Simulation summary

| crystal | symmetry | system | theory | remark | result |
|---|---|---|---|---|---|
| cubic Ir | Fm-3m | free-standing (100) slab, 0.19 nm thick,, 1 ML thick | RPBE on rescaled r2SCAN geometries | the relaxation wasn't fully converged; functionals differ widely on its moments | max. site magnetic moment 1.49 μ_B; sum of local magnetic moments per 1-atom cell 1.49 μ_B |
| Os | P63/mmc | free-standing 0.96 nm diameter [2-1-10] nanowire, 14 atoms per repeat | PBEsol on rescaled r2SCAN geometries | functionals differ widely on its moments | max. site magnetic moment 0.00 μ_B |
| tetragonal TiAl | P4/mmm | unsupported nanowire of diameter 0.95 nm with its axis along [001], made, indices of the four-atom cell, 18 atoms per repeat, as Al9Ti9 | PBEsol on rescaled r2SCAN geometries | - | max. site magnetic moment 0.92 μ_B; minimum local magnetic moment (negative if antiparallel to the largest) -0.12 μ_B; sum of local magnetic moments per 18-atom cell 3.17 μ_B |
| cubic CoSi | P213 | unsupported nanowire of diameter 1.21 nm with its axis along [100], made, 48 atoms per unit cell, composition Co24Si24 | DFT-r2SCAN | magnetic here, unlike the bulk, perhaps spuriously; functionals differ widely on its moments | max. site magnetic moment 1.18 μ_B; minimum local magnetic moment (negative if antiparallel to the largest) -1.04 μ_B; sum of local magnetic moments per 48-atom cell 1.20 μ_B |